{"compound": "RbLiScBr5", "space_group": "C2/c", "method": "r2SCAN+rVV10", "energy separation between the two highest valence bands [eV]": 0.01}
{"compound": "Sc2Ti2O7", "space_group": "C2/m", "method": "r²SCAN", "energy separation between the two highest valence bands [eV]": 0.16}
{"compound": "C13H14FNO7S", "space_group": "P2_1, No. 4", "method": "r2SCAN+rVV10", "energy separation between the two highest valence bands [eV]": 0.00}
{"compound": "C26H32N2O13", "space_group": "C2, No. 5", "method": "r2SCAN+rVV10", "energy separation between the two highest valence bands [eV]": 0.02}
{"compound": "PbYSbI2", "space_group": "P3m1", "method": "r2SCAN+rVV10", "energy separation between the two highest valence bands [eV]": 0.22}
{"compound": "C16H8F6", "space_group": "C2/c, No. 15", "method": "r2SCAN+rVV10", "energy separation between the two highest valence bands [eV]": 0.00}
{"compound": "SrBi2O4", "space_group": "I41", "method": "r²SCAN", "energy separation between the two highest valence bands [eV]": 0.10}
{"compound": "TlAgB2Br8", "space_group": "R-3", "method": "r2SCAN+rVV10", "energy separation between the two highest valence bands [eV]": 0.01}